DFT results

Task: estimate the r²SCAN result for BaYAgS3 [No. 11].
Answer: r2SCAN gap without the coupling 1.39 eV

Task: estimate the r²SCAN result for C10H7Br3N2O [No. 2].
Answer: r2SCAN gap without the coupling 2.46 eV

Task: estimate the r²SCAN result for Y4MgSe7 [No. 8].
Answer: r2SCAN gap without the coupling 1.01 eV

Q: What does r²SCAN give for RbBiH2F8 [No. 2]?
A: The r2SCAN gap without the coupling is 3.66 eV.

Task: estimate the r²SCAN result for NaAg2SbCl8 [No. 2].
Answer: r2SCAN gap without the coupling 0.83 eV

Task: estimate the r²SCAN result for RbGaAl2Br8 [No. 148].
Answer: r2SCAN gap without the coupling 4.15 eV

Task: estimate the r²SCAN result for SrPbAc2O6 [No. 146].
Answer: r2SCAN gap without the coupling 2.55 eV

Q: What does r²SCAN give for OsC3O3Cl2 [No. 12]?
A: The r2SCAN gap without the coupling is 3.13 eV.

Q: What does r²SCAN give for K2SrMgCl6 [No. 14]?
A: The r2SCAN gap without the coupling is 6.23 eV.

Q: What does r²SCAN give for Sr2InRhO5 [Cmc21]?
A: The r2SCAN gap without the coupling is 1.41 eV.

Q: What does r²SCAN give for C18H4F4N4S4 [No. 2]?
A: The r2SCAN gap without the coupling is 1.24 eV.

Task: estimate the r²SCAN result for chalcopyrite InGaSb2.
Answer: r2SCAN gap without the coupling 0.28 eV
In the lab, Ga0.5In0.5Sb (alloy, F-43m) shows a band gap of 0.34 eV.